Calculated properties

[r²SCAN ΔSCF on r²SCAN+rVV10 geometries] bare Rh(111), surface Rh atom (bonded to 9 Rh, and to O of the adsorbate; 0.1 Å above the adsorbate-free surface's top heavy atom; one of 4 alike) beside reacted H2O2 (split into O (on Rh) and H2O (on Rh)), coverage 1.01 per nm² (remark: other products may be lower): Rh 3d5/2 binding energy (referenced to the Fermi level, calibrated to one measured line) = 307.13 eV, Rh 3d5/2 BE shift from the substrate signal = -0.09 eV, initial-state contribution to the Rh 3d5/2 core-level shift relative to the substrate peak = -0.23 eV, Rh 3d5/2 final-state shift vs. the substrate line = 0.14 eV